SiC (space group P3m1), at 5 GPa by PBE => calculated VBM–CBM gap 1.73 eV; vs measured: SiC (6H, P63mc) at ambient pressure: band gap 3.03 eV
BeZnS2 (space group P3m1) by HSE06@PBE => calculated VBM–CBM gap 4.22 eV